Calculations on 2H-MoTe2:V (P63/mmc, [V] = 4.1×10²⁰ cm⁻³, 3.12% of Mo sites) (bulk layered crystal, ordered array of neutral dopants, lattice fixed at undoped r2SCAN+rVV10, site symmetry -6m2) with r²SCAN+rVV10 (remark: not checked against measurements) yield an interatomic distance from V averaged over its first nearest neighbors (1NN) of 2.680 angstrom, an off-centre displacement of vanadium of 0.00 angstrom and an average distance from the original host atom to its nearest neighbors before substitution of 2.722 angstrom.